Calculated properties

1. amorphous InGaZnO4 (cooled at 270 K/ps), Ga atom (bonded to 4 O; 3.45 Å from the defect) at an O vacancy (charge 0; the missing O was bonded to 1 In, 1 Ga and 2 Zn; nearest metals In at 1.6 Å, Zn at 1.8 Å, Ga at 2.3 Å, Zn at 2.8 Å and Ga at 3.4 Å): HSE06 on r²SCAN geometries (remark: such values missed their lab check; a learned potential made the glass) ⁷¹Ga NMR quadrupolar coupling parameter C_Q 14.2 MHz
2. H-covered 4H-SiC(0001̄) with bilayer steps, apart from the reacting sites, reaction SiHCl(g) → SiHCl* (addition to dangling bonds; one Si atom bonds to the bare site) at a bare Si atom at a step's edge, H on an adjacent Si, 2.62 nm² surface cell: ωB97M-V//r²SCAN+rVV10 (remark: not checked against measurements) ΔE_rxn from the separated reactants to the product -2.17 eV
3. adsorbed N₂H₄ on Ru(0001) (cyclopentadienyl precoverage 1.3 nm⁻²), A = 1.59 nm²: rev-vdW-DF2 (remark: this method missed its lab check on clean surfaces) ΔE_ads (negative for stable adsorption) -1.44 eV
4. W (110), bare, reaction HfI4 → HfI3* + I*, 1.13 nm² slab cell, gas phase at 10 Pa: transition-state theory on r²SCAN+rVV10 (remark: this method missed its lab check on sticking probabilities) Arrhenius activation energy for reaction from the adsorbed state (250 °C) 0.34 eV, lg(A/s⁻¹) for the forward reaction of the adsorbed reactant, T = 250 °C 12.3, base-10 logarithm of the unimolecular rate constant from the adsorbed state in s⁻¹ at 250 °C 9.0, log10(r_fwd / s⁻¹) per site at 250 °C, reverse reaction neglected 3.9
5. HF adsorbate on Si(111) with a complete Si–F termination layer, molecular adsorption, coverage 0.87 nm⁻²: RPA+rSE@PBEsol//r²SCAN+rVV10 (remark: not checked against measurements; an idealized termination) binding energy to the surface (negative if bound) -0.14 eV
6. gaseous TiCl(OMe), name: chloro(methoxo)titanium: ωB97M-V//ωB97X-D3(BJ) (remark: the singlet is spin-contaminated, so the true gap is probably about twice this) singlet–triplet electronic energy gap (ES − ET) 0.32 eV
7. a 3-layer stack of WSi2N4 in AbBcBbA BcCaCcB CbBaBbC stacking, sites lettered from the bottom, anions in capitals: LDA (remark: not checked against measurements) interlayer gap d between layers 1 and 2 from the bottom, measured between facing atomic planes 3.001 Å, interlayer gap d between layers 2 and 3 from the bottom, measured between facing atomic planes 2.851 Å
8. β-trisilicon tetranitride, substitutional Hf impurity at the Si site, charge -1, spin 1/2, about Cs symmetry, nucleus: Hf with 5 N at 2.00 to 2.72 Å, part of the defect and with the most spin: HSE06 (remark: hardly checked against measurements for such a metal; the orbital term is left out, and may be large; the isotropic part lacks core polarization) isotropic hyperfine coupling constant of ¹⁷⁷Hf 34.0 MHz, dipolar ¹⁷⁷Hf hyperfine coupling constant T (A∥ = a_iso + 2T) 14.9 MHz
9. Σ41 (443)[1-10] symmetric tilt grain boundary in fcc Cu: r2SCAN (remark: a lower structure may exist; may depend on the cell's size) largest interstitial void radius, measured to the nearest nucleus 1.98 Å
10. Ta(CH₃)₃Cl₂ adsorbed on the (101̄2) facet of TaSi₂ with Si as the terminating layer: rev-vdW-DF2 (remark: this method missed its lab check) ΔE_ads (negative for stable adsorption) -1.25 eV, formation energy relative to Ta(s), CH₄(g), HCl(g) and H₂(g) -0.37 eV
11. heavily gallium-doped Si₃Ge (P-4m2) with 4.17% silicon-site substitution (1.5×10²¹ cm⁻³), ordered alloy, periodic array of neutral dopants, site beside 2 Si and 2 Ge, at the undoped r2SCAN lattice, site symmetry mm2, no spin-orbit coupling: TASK on r²SCAN geometries (remark: the same calculation in HSE06 missed its lab check; another form is close in energy, and other methods may prefer it) optical hole mass with EF shifted rigidly in the undoped host bands to give the same hole count 0.344 m_0, unscreened ħω_p (undoped host, rigid bands, same hole concentration) 2.46 eV
12. Hf(NH)I₄* → Hf(NH)I₃* + I* on Hf/N-terminated HfN(100): optB88-vdW//rev-vdW-DF2 (remark: this method puts whole depositions too far uphill; the program warned about an electronic state) surface reaction energy ΔE, each adsorbate in its own cell -0.93 eV